SnC (space group R-3m); r2SCAN; density of states within about 0.2 eV of the Fermi level 0.086 states/eV per atom
Cu2Ni3 (space group R-3m); HSE06; calculated band gap 0.00 eV
Ga4Co3Pt (space group R3), magnetic ordering: ferromagnetic; r2SCAN; magnetic moment 0.37 μB per atom
Sn4P5N3 (space group R3); HSE06; calculated band gap 0.00 eV
InBiCu2Se4 (space group I-42m); PBEsol; onset of strong absorption (10 per μm) 1.189 eV; reflectance at 589 nm 39.06 %; refractive index at 589 nm 3.586; extinction coefficient at 589 nm 1.584; refractive index at 193 nm 1.563; extinction coefficient at 193 nm 1.708
BeSe2 (space group P6_3/mmc), P = 2 GPa; PBEsol+D3; density of states within about 0.2 eV of the Fermi level 0.181 states/eV per atom; enthalpy relative to the Pnnm structure 103.5 meV/atom
Mg2Zn3S2Se3 (space group Imm2); HSE06; volume 23.0 Å³ per atom
Li3Y3Pd2PtSi3 (space group Cc); SOGGA11; electron effective mass 0.52 electron masses
SrYAuS3 (space group Cmcm); PBEsol; lowest optical phonon at the zone centre (negative if imaginary) 24.11 cm⁻¹
Cs2Te5 (space group C2/m); LMBJ; calculated smallest direct gap 1.060 eV
Al6In2N4Sb3As (space group Cm); HSE06; calculated band gap 0.00 eV
CdNbO3 (space group R-3); LDA; calculated band gap 0.00 eV